MgGeO2 in P3m1 by LDA → average volume per atom 13.6 A^3/atom
Be2Zn3S3Se2 in R3m by AM05 → average volume per atom 18.4 A^3/atom